amorphous InGaZnO4 of low density (5.53 g/cm³), O atom (bonded to 4 In; 3.24 Å from the defect) at an O vacancy holding two H (charge 0; as two H on metals; the missing O was bonded to 1 In, 1 Ga and 1 Zn; nearest metals Zn at 2.6 Å, In at 2.6 Å, Ga at 2.7 Å, Zn at 2.9 Å and Zn at 3.2 Å)
functional: HSE06 on r2SCAN geometries
remark: such values missed their lab check; a learned potential made the glass
quadrupole coupling C_Q of ¹⁷O: 2.84 MHz

a-In–Ga–Zn–O with cation ratio In:Ga:Zn = 4:2:3, O atom (bonded to 1 In, 2 Ga and 1 Zn; 3.05 Å from the defect) at an O vacancy (charge 0; the missing O was bonded to 2 In and 2 Ga; nearest metals Ga at 1.5 Å, Ga at 1.9 Å, In at 2.4 Å, In at 2.5 Å and Zn at 3.5 Å)
functional: LAK on r2SCAN geometries
remark: such values missed their lab check; a learned potential made the glass; it may ionize in a larger cell
quadrupole coupling C_Q of ¹⁷O: -3.15 MHz

a-In–Ga–Zn–O with cation ratio In:Ga:Zn = 1:1:2, O atom (bonded to 2 In and 2 Zn; 3.60 Å from the defect) at interstitial H (charge -1; as a hydroxyl; nearest metals Zn at 2.3 Å, Zn at 2.4 Å, In at 2.5 Å, Ga at 2.6 Å and Ga at 2.8 Å)
functional: LAK on r2SCAN geometries
remark: such values missed their lab check; a learned potential made the glass; it may ionize in a larger cell; metals trap two of the electrons, and in HSE06 such forms are almost never as stable as charge +1
quadrupole coupling C_Q of ¹⁷O: -1.98 MHz

non-crystalline In-Zn oxide of metal composition In:Zn = 1:3, O atom (bonded to 1 In and 3 Zn; 2.70 Å from the defect) at an O vacancy holding one H (charge -1; as H on metal; the missing O was bonded to 1 In and 3 Zn; nearest metals Zn at 1.5 Å, Zn at 1.8 Å, In at 2.0 Å, Zn at 2.5 Å and Zn at 3.1 Å)
functional: r²SCAN
remark: such values missed their lab check; a learned potential made the glass; it may ionize in a larger cell; metals trap two of the electrons, and in HSE06 such forms are almost never as stable as charge +1
quadrupole coupling C_Q of ¹⁷O: 2.28 MHz
field-gradient asymmetry η: 0.74

a-In–Ga–Zn–O with cation ratio In:Ga:Zn = 1:2:1, O atom (bonded to 1 In and 2 Ga; 2.90 Å from the defect) at interstitial H (charge +1; as a hydroxyl; nearest metals Ga at 2.3 Å, Zn at 2.4 Å, Ga at 2.5 Å, Zn at 2.7 Å and Ga at 2.9 Å)
functional: r²SCAN
remark: such values missed their lab check; a learned potential made the glass
quadrupole coupling C_Q of ¹⁷O: 4.52 MHz
field-gradient asymmetry η: 0.54

amorphous In-Zn oxide (In:Zn = 1:1), O atom (bonded to 1 In and 3 Zn at 1.93 to 2.12 Å), defect-free, quenched sample 3
functional: r2SCAN with semicore states
remark: such values missed their lab check; a learned potential made the glass
quadrupole coupling C_Q of ¹⁷O: 2.83 MHz